DFT results

When a free-standing 2D crystal of O6ReW is calculated with DFT (PBEsol), the Fermi-level density of states is 0.261 states/eV per atom.
We ran WC on AuCdSb in P4/nmm and found that its Fermi-level density of states is 0.317 states/eV per atom.
We ran DFT (r2SCAN) on ISbW in P-6m2 (on the lattice of WAsI) and found that its Fermi-level density of states is 0.921 states/eV per atom.
When C2CuZn7 in P4/mmm (on the lattice of CuMn7C2) is calculated with DFT-LDA (remark: doubtful), the Fermi-level density of states is 0.318 states/eV per atom.
We ran DFT (PBEsol) on Ge2PbSi in P3m1 (at 3 GPa) and found that its Fermi-level density of states is 0.228 states/eV per atom and its average Fermi velocity is 4.909 10⁵ m/s.
When Hf3NbC4 in Pm-3m is calculated with DFT (PBE) (remark: doubtful), the Fermi-level density of states is 0.193 states/eV per atom.
When NZr3 in R-3c (-2.25% biaxial strain in the (0001) plane) is calculated with LDA (VWN), the Fermi-level density of states is 0.875 states/eV per atom.
We ran SCAN on InPb in R-3m and found that its Fermi-level density of states is 0.424 states/eV per atom and its average Fermi velocity is 13.03 10⁵ m/s.
We ran DFT-LDA on Ge2SiSn in P3m1 (+3% biaxial strain in the (0001) plane, other dimensions held) and found that its Fermi-level density of states is 0.069 states/eV per atom, its energy relative to the unstrained structure is 20.73 meV atom⁻¹ and its average in-plane stress (tensile positive) is 4.327 GPa.
When Si2TiV in Cmmm is calculated with DFT (PBE), the Fermi-level density of states is 0.662 states/eV per atom and the average Fermi velocity is 3.314 10⁵ m/s.
When NbTi in Cmmm is calculated with DFT (PBEsol), the Fermi-level density of states is 1.665 states/eV per atom and the average Fermi velocity is 3.635 10⁵ m/s.
When ReWS3Se in P3m1 is calculated with vdW-DF-cx, the Fermi-level density of states is 0.380 states/eV per atom and the maximum spin magnetic moment on a single atom is 0.435 μB.
We ran DFT (PBE) on GeNi4Si3 in Pm (at 8 GPa) (remark: doubtful) and found that its Fermi-level density of states is 0.239 states/eV per atom.
We ran DFT (PBEsol) on CoNiRuSi6 in I4mm and found that its Fermi-level density of states is 0.333 states/eV per atom.
When COV2 in R-3m is calculated with WC, the Fermi-level density of states is 0.513 states/eV per atom and the average Fermi velocity is 4.247 10⁵ m/s.
When Si2TaZr in R-3m (on the lattice of TaNbSi2) is calculated with DFT (r2SCAN), the Fermi-level density of states is 0.537 states/eV per atom and the average Fermi velocity is 5.340 10⁵ m/s.
We ran revTPSS on AsGaInN in P3m1 (+3.6% uniaxial strain along [1-100]) and found that its Fermi-level density of states is 0.350 states/eV per atom.
When MoPRu in P-62m is calculated with DFT (PBE), the Fermi-level density of states is 0.785 states/eV per atom.
We ran DFT (PBEsol) on ZrTiSi4 in Amm2 (+1% uniaxial strain along [010]) and found that its Fermi-level density of states is 0.212 states/eV per atom and its longitudinal stress in uniaxial tension (+) or compression (−) is 2.102 GPa.
We ran DFT (PBEsol) on Sr2Mn2ZnSb3 in I4mm and found that its Fermi-level density of states is 0.654 states/eV per atom, its degree of spin polarisation around EF is -46.11 % and its maximum spin magnetic moment on a single atom is 3.111 μB.
We ran PBE+D3(BJ) on AlIn2S2Te2 in P3m1 and found that its Fermi-level density of states is 0.424 states/eV per atom.
We ran revPBE on alpha-titanium in P6_3/mmc and found that its Fermi-level density of states is 0.996 states/eV per atom and its total energy with respect to the P6/mmm structure is 1.49 meV atom⁻¹.
We ran SCAN on CrFeZnAl in P4mm and found that its Fermi-level density of states is 0.292 states/eV per atom, its average Fermi velocity is 3.761 10⁵ m/s, its degree of spin polarisation around EF is -1.48 % and its maximum spin magnetic moment on a single atom is 2.897 μB.
When Mo3N5W2 in P-6m2 (+1.6% uniaxial strain along [0001]) is calculated with DFT (PBE) (remark: doubtful), the Fermi-level density of states is 0.608 states/eV per atom and the energy relative to the unstrained structure is 4.196 meV atom⁻¹.